DFT results

compound, space group, case, functional, remark, result, expt.
SnSi5C2, Amm2, -, r²SCAN, -, atomic volume 15.9 Å3/atom, -
ScZrGa₄, "F4̄3m, no. 216", -, MACE-MPA-0 (machine-learned potential), -, formation enthalpy -0.49 eV/atom, -
CaMg₂Hg₂, "I4/mmm, no. 139", -, PET-MAD-S 1.6 (machine-learned potential), without LO-TO splitting, highest optical phonon frequency at Γ 265 1/cm, -
CuAuSn, "I4/mmm, no. 139", -, LAK, -, DOS within ~0.2 eV of EF 0.270 states/eV per atom, -
MgHgZnSe₃, "P3m1, no. 156", -, r2SCAN+D4, doubtful, static dielectric constant 11.9, -
Ba3SSe2, Immm, -, PBEsol+D3(BJ), doubtful, conduction-band effective mass 0.37 m₀, -
Rb₂NaRhF₆, "Fm3̄m, no. 225", -, B1WC, -, "calculated direct gap Eg,dir 4.043 eV", -
VZn, "P2₁/m, no. 11", -, optPBE-vdW, -, atomic volume 13.9 Å3/atom, -
Y₂O₂IBr, "C2/m, no. 12", -, M08-SO, -, calculated band gap 5.05 eV, -
Pd₆Te₃Se, "R3, no. 146", -, r²SCAN, without LO-TO splitting, highest optical phonon frequency at Γ 201 1/cm, -
stannite copper cadmium tin selenide, -, "-3.6% biaxial strain in (100), no Poisson relaxation", r²SCAN, doubtful: the gap is so narrow that the bands may be crossed or inverted, "calculated direct gap Eg,dir 0.065 eV", "unstrained Cu2CdSnSe4 (tetragonal, I-42m): band gap = 0.89 eV"
NaLiSrSiO₄, "I4̄, no. 82", ε_biax = -2% in the (001) plane, AM05, -, "calculated direct gap Eg,dir 5.115 eV", -
LiBa2AgAs2, P-6m2, -, HSE06, -, atomic volume 27.5 Å3/atom, -
montroydite (mercuric oxide), "Pnma, no. 62", ε_biax = +2% in the (001) plane, r2SCAN+D3(BJ), -, energy difference ΔE with respect to the unstrained lattice 3.570 meV/atom; average in-plane stress (tensile positive) 1.763 GPa, -
AgPbTeF, "P4/nmm, no. 129", at 6 GPa, PET-OMat-S+D3(BJ) (machine-learned potential), -, atomic volume 20.1 Å3/atom, -
tellurium, "P3₁21, no. 152", +1% [0001] uniaxial strain, PET-OMat-S (machine-learned potential), -, lowest ω_opt(Γ) (< 0 if imaginary) 77.19 1/cm, -
WMnAl, I4mm, -, PBEsol, -, atomic volume 13.3 Å3/atom, -
CoGeN₂, "P6₃/mmc, no. 194", -, HSE06, -, atomic volume 10.1 Å3/atom, -
Co₅Ga, "Cmmm, no. 65", -, MACE-MPA-0 (machine-learned potential), without LO-TO splitting, highest optical phonon frequency at Γ 233 1/cm, -
MgGe₂HgTe₄, "P2/m, no. 10", -, r²SCAN, -, bulk modulus 51 GPa, -
LaYO2Te, I4mm, -, PET-OMat-S (machine-learned potential), -, "elastic constant C44 9.22 GPa; Poisson's ratio (Hill) 0.332; longitudinal wave velocity of the polycrystalline aggregate 4.247 km/s; speed of sound (shear waves, polycrystal) 2.128 km/s; θD from elastic constants 257.5 K", -
HfSnS4, C2/c, -, DD-RSH-CAM, -, calculated band gap 1.74 eV, -
Co₂PtNiAlSi, "I2₁2₁2₁, no. 24", ε_biax = -0.5% in the (100) plane, LAK, -, DOS within ~0.4 eV of EF 0.752 states/eV per atom, -
Sc₄SbTe₄, "C2/m, no. 12", -1% [001] uniaxial strain, N12, -, atomic volume 25.9 Å3/atom, -